formula, system, functional, remark, newly formed Ru-O bond length in the product [Å]
methylated amorphous SiO2 with 2.8 Si-CH3/nm² and 1.4 OH/nm² (model of SiOCH), "reaction O-H* + Ru(EtCp)2 → O-Ru(EtCp)* + EtCpH (Ru(EtCp)2 = bis(ethylcyclopentadienyl)ruthenium), 1.45 nm² surface unit cell", r2SCAN+rVV10, one patch of a glass that a learned potential made; the slab may have a lower form, 1.93
β-Si3N4(0001) with 6.0 OH and 6.0 NH per nm², "reaction Ru(tmm)(CO)3 → Ru(tmm)(CO)2* + CO (Ru(tmm)(CO)3 = tricarbonyl(trimethylenemethane)ruthenium), 1.50 nm² cell", r2SCAN+rVV10, the slab has a lower form, 2.23
"TiN(111), with a full layer of O in the places of the next N, and H on one O in three", "reaction O-H* + Ru(EtCp)(NC4H4) → O-Ru(NC4H4)* + EtCpH (Ru(EtCp)(NC4H4) = (ethylcyclopentadienyl)(pyrrolyl)ruthenium), 0.93 nm² cell", r2SCAN+rVV10, -, 2.17
amorphous Al2O3 with 7.2 OH per nm², "reaction O-H* + Ru(EtCp)(dmpd) → O-Ru(EtCp)* + Hdmpd (Ru(EtCp)(dmpd) = (2,4-dimethylpentadienyl)(ethylcyclopentadienyl)ruthenium), 1.11 nm² cell", r2SCAN+rVV10, one patch of a glass that a learned potential made; the slab has a lower form, 2.06
amorphous HfO2 with 6.7 OH per 100 Å² of surface, "reaction O-H* + RuCpEt(CO)2 → O-Ru(C5H5)(CO)2* + C2H6 (RuCpEt(CO)2 = dicarbonyl(cyclopentadienyl)(ethyl)ruthenium), 1.19 nm² surface unit cell", r2SCAN+rVV10, one patch of a glass that a learned potential made, 2.10
hydroxylated monoclinic ZrO2(-111) facet bearing 4.5 bridging OH groups per square nanometer, "reaction O-H* + RuCpEt(CO)2 → O-RuEt(CO)2* + CpH (RuCpEt(CO)2 = dicarbonyl(cyclopentadienyl)(ethyl)ruthenium), 1.33 nm² surface unit cell", r2SCAN+rVV10, -, 1.88
Cu2O(100) with 5.6 bridging OH per nm² (a model of copper's native oxide), "reaction Ru(chd)(CO)3 → Ru(chd)(CO)2* + CO (Ru(chd)(CO)3 = tricarbonyl(1,3-cyclohexadiene)ruthenium), 1.43 nm² cell", r2SCAN+rVV10, -, 2.29
amorphous Ta2O5 with 4.7 OH per nm², "reaction O-H* + RuCpEt(CO)2 → O-Ru(C5H5)(CO)2* + C2H6 (RuCpEt(CO)2 = dicarbonyl(cyclopentadienyl)(ethyl)ruthenium), 1.27 nm² cell", r2SCAN+rVV10, one patch of a glass that a learned potential made; the slab has a lower form, 2.11